When the C2CuK2O6(010) surface (Fdd2, no. 43) (top layer O, then O, half a plane of C and KO) is calculated with DFT-r2SCAN, the outward relaxation of surface O atoms relative to the slab center is -0.27 Å.